Calculated properties

crystal & space group & system & theory & calculated band gap [eV] \\
\hline
ZnAl2O4 spinel & Fd-3m & -2.25% uniaxial strain along [111], other dimensions held & optB86b-vdW & 4.07 \\
Au3YB2 & P6/mmm, hexagonal & with the lattice vectors of YIr3B2 & r2SCAN-L & 0.00 \\